{"formula": "BaCa2PSb", "sg": "P4mm", "xc": "DFT-r2SCAN", "remark": "without LO-TO splitting", "top optical phonon [cm⁻¹]": 317}
{"formula": "Y6WO12", "sg": "R-3", "case": "+3% biaxial strain in the (11-20) plane", "xc": "DFT-HSE06", "calculated smallest direct gap [eV]": 4.698}
{"formula": "Sr4MgTe5", "sg": "I4/mmm", "xc": "PET-OMat-S (machine-learned potential)", "shear modulus (Hill average) [GPa]": 20.38, "Young's modulus (Hill average) [GPa]": 50.75, "elastic constant C11 [GPa]": 57.66, "elastic constant C12 [GPa]": 27.16, "elastic constant C13 [GPa]": 13.65, "elastic constant C33 [GPa]": 74.49}
{"formula": "Mn2Fe4Al3In3", "sg": "I4/mmm", "xc": "DFT (LDA)", "net moment [μB per atom]": 1.09}
{"formula": "Na2LiTlCl6", "sg": "Fm-3m", "xc": "DFT-PBEsol", "volume [Å³ per atom]": 25.4}
{"formula": "Cu3Au-type Ni3Mn", "xc": "DFT (LDA)", "remark": "without LO-TO splitting", "top optical phonon [cm⁻¹]": 309}
{"formula": "HfSiC2", "sg": "R3m", "xc": "SevenNet-0 (machine-learned potential)", "remark": "doubtful: the cell is unstable against strain in DFT", "shear modulus (Hill average) [GPa]": 63.76, "Young's modulus (Hill average) [GPa]": 171.6, "elastic constant C11 [GPa]": 320.5, "elastic constant C12 [GPa]": 143.2, "elastic constant C13 [GPa]": 116.2, "elastic constant C33 [GPa]": 280.4}
{"formula": "Sc2B2AlN5", "sg": "R3m", "xc": "DFT-r2SCAN", "volume [Å³ per atom]": 8.3}
{"formula": "CaMgPt2Al", "sg": "I-4m2", "xc": "DFT-PBEsol", "bulk modulus [GPa]": 97}
{"formula": "Lu2ZrN3", "sg": "P-3m1", "xc": "DFT-HSE06", "bulk modulus [GPa]": 214}
{"formula": "Cd4Zn4S5Se3", "sg": "R3m", "xc": "DFT-PBEsol", "volume [Å³ per atom]": 23.1}
{"formula": "W2MoS5Te", "sg": "Cm", "xc": "B3LYP+SOC", "calculated band gap [eV]": 1.87}
{"formula": "K2HfTeO6", "sg": "Fm-3m", "case": "-2.4% uniaxial strain along [001]", "xc": "r2SCAN+D3(BJ)", "lowest optical phonon at the zone centre (negative if imaginary) [cm⁻¹]": 120.8, "mean electronic relative permittivity": 3.813, "long-wavelength refractive index (mean over directions)": 1.953, "birefringence (extraordinary less ordinary index)": -0.009}
{"formula": "AgIn", "sg": "P63/mmc", "xc": "rSCAN", "density of states within about 0.2 eV of the Fermi level [states/eV per atom]": 0.414, "mean Fermi velocity [10⁵ m/s]": 10.78}
{"formula": "BeZnSeTe", "sg": "R3m", "xc": "DFT-PBEsol", "calculated smallest direct gap [eV]": 1.429}
{"formula": "Ti4MoWAl6", "sg": "C2/m", "xc": "DFT (LDA)", "remark": "doubtful: it includes the strain energy of another functional's geometry", "energy of formation [eV per atom]": -0.32}
{"formula": "VCo3Te4", "sg": "P-43m", "xc": "DFT-PBEsol", "shear modulus (Hill average) [GPa]": 19.53, "Young's modulus (Hill average) [GPa]": 52.52, "elastic constant C11 [GPa]": 79.24, "elastic constant C12 [GPa]": 44.91, "elastic constant C44 [GPa]": 21.28, "Poisson's ratio (Hill average)": 0.345}
{"formula": "Al3PAs2", "sg": "I-4m2", "case": "at 2 GPa", "xc": "PBEsol+D3(BJ)", "calculated smallest direct gap [eV]": 1.649}
{"formula": "AgCuCdSnS4", "sg": "I-4", "xc": "PET-MAD-S 1.6+D3(BJ) (machine-learned potential)", "energy of formation [eV per atom]": -0.55}
{"formula": "Rh2PtCu3", "sg": "Amm2", "case": "+2.25% shear strain between [100] and [010]", "xc": "DFT-HSE06", "calculated band gap [eV]": 0.00}
{"formula": "W8AlGa3", "sg": "Immm", "xc": "DFT-PBEsol", "bulk modulus [GPa]": 235}
{"formula": "L12 Al3Y", "xc": "rev-vdW-DF2", "remark": "without LO-TO splitting", "top optical phonon [cm⁻¹]": 292}
{"formula": "PdPtSn2S8", "sg": "P-1", "xc": "HISS+SOC", "calculated band gap [eV]": 1.41}
{"formula": "ScCuO2", "sg": "P-42_1m", "xc": "DFT-HSE06", "remark": "without LO-TO splitting", "top optical phonon [cm⁻¹]": 548}
{"formula": "ScYO3", "sg": "P2_1/m", "xc": "N12", "remark": "doubtful: it includes the strain energy of another functional's geometry", "energy of formation [eV per atom]": -3.29}
{"formula": "MgZn4SeS2Te2", "sg": "Cm", "xc": "DFT-HSE06", "mean distance from Se to its 4 nearest neighbours [Å]": 2.492, "mean distance from S to its 4 nearest neighbours [Å]": 2.417}
{"formula": "Ge4SSeTe2", "sg": "R3m", "xc": "DFT-PBEsol", "volume [Å³ per atom]": 23.3}
{"formula": "In3C2", "sg": "R-3m", "xc": "DFT-r2SCAN", "remark": "without LO-TO splitting", "top optical phonon [cm⁻¹]": 433}
{"formula": "Ga4CO4", "sg": "I-4", "case": "+0.5% uniaxial strain along [110]", "xc": "DFT-PBEsol", "volume [Å³ per atom]": 13.0}
{"formula": "ZnMnF6", "sg": "R-3", "xc": "r2SCAN+rVV10", "energy of formation [eV per atom]": -2.70}
{"formula": "BaMg2O3", "sg": "Immm", "case": "+1.6% biaxial strain in the (100) plane", "xc": "DFT-r2SCAN", "volume [Å³ per atom]": 13.4}
{"formula": "K2ScH5", "sg": "P4/mmm", "xc": "DFT (LDA)", "remark": "doubtful", "mean electron mass [electron masses]": 0.91}